Crystal, Space group, Case, Theory, Remark, Result
Co2Y3, P-3m1, -, OFR2, -, electronic DOS in a window of about ±0.2 eV centered on the Fermi energy 0.661 states/eV per atom
PtRh2Fe, P4/mmm, "neutral Pt-site vacancy, 32-atom supercell, referenced to the pure elements", DFT-r2SCAN, -, formation energy 2.67 eV
InPt2Np2, P4/mbm, -, r2SCAN-L, doubtful: it includes the strain energy of another functional's geometry, formation energy -0.80 eV/atom
Ta5CN4, P-6m2, "neutral Ta vacancy (site 1 of 3), 40-atom cell", DFT-HSE06, -, electronic DOS in a window of about ±0.4 eV centered on the Fermi energy 0.177 states/eV per atom
BaZnOS, P3m1, "(11-20) surface, 6.0 Å film", HSE12, -, calculated smallest direct gap 3.913 eV
SnPb4STe4(010), Cm, thickness t = 6.9 Å, DFT-r2SCAN, doubtful: it includes the strain energy of another functional's geometry, specific surface energy 0.40 J/m²
Mn4WTi, F-43m, "neutral H interstitial, 24-atom supercell, referenced to the pure elements", r2SCAN+SOC, doubtful: it includes the strain energy of another functional's geometry, formation energy 0.31 eV
Pd12Mo(001), Im-3, thickness t = 7.3 Å, WC, doubtful, E_vac − E_F 5.01 eV